formula & functional & remark & reaction energy (each species adsorbed separately) [eV] \\
\hline
H2_ad → 2 H_ad on Mo(110) & rev-vdW-DF2 & not checked against measurements & -1.01 \\